With r²SCAN, we obtain for YHf3C4 (space group Pm-3m) a volume of 13 Å³/atom.

With r²SCAN+rVV10, we obtain for Ta(AsO3)(TeO3) (space group P21) a volume of 15 Å³/atom.

With r²SCAN, we obtain for Sc2BiS (space group R-3m) a volume of 22 Å³/atom.

With r²SCAN, we obtain for BePtS2 (space group P42/mmc) a volume of 17 Å³/atom.